DFT results

La2Ru5Si4 (Fmmm), neutral Si self-interstitial, 33-atom cell, from the pure elements by SG4 (remark: doubtful: it includes the strain energy of another functional's geometry) -> formation enthalpy 1.0 eV
SbSeCl (R-3m), 2D slab, 2 layers by r2SCAN+D3(BJ) -> calculated minimum direct band gap 1.786 eV